{"compound": "Ru(0001) with 1 ML of H in fcc sites", "system": "C atom (in C4H9O; bonded to 3 H and C) of reacted butanal (turned into C4H9O (with H from the slab, on Ru)), coverage 0.99 per nm²", "method": "r2SCAN ΔSCF on r2SCAN+rVV10 geometries", "remark": "not checked against measurements; other products may be lower", "initial-state part of the C 1s shift (relative to C bonded to 3 H and C in gaseous butanal, after adding the adsorbate-free surface's work function) [eV]": 0.35}